First-principles data

DFT (r2SCAN) run on Al2As3Ga (Cm, #8), ordering with Cm symmetry, 44% of pairs unlike finished: relative energy taking the Cm atomic ordering with 39% unlike-species pairs as zero = 0.243 meV per atom
revPBE+D3 run on GaAl2N3 (Cm), Cm order with 50% unlike pairs (remark: doubtful: it includes the strain energy of another functional's geometry) finished: relative energy taking the Cm atomic ordering with 39% unlike-species pairs as zero = -3.317 meV per atom